Simulation summary

r2SCAN+rVV10 with HSE06 band edges predicts that Fm-3m SrF2(111) on P-3m1 SrMg2Bi2(0001) has a valence offset (film less substrate) of -6.60 eV and a conduction offset (film less substrate) of 1.90 eV.
r2SCAN+rVV10 with HSE06 band edges gives Fm-3m HfO2(111) on P21/c SrBiO3(011), fit 2 a valence offset (film less substrate) of -2.69 eV and a conduction offset (film less substrate) of 1.65 eV.